crystal & symmetry & method & formation energy of a compound per P atom by the RPA [eV] \\
\hline
TiP2 & Pnma & derived from the RPA on formation and cohesion (on r2SCAN's orbitals) & -1.24 \\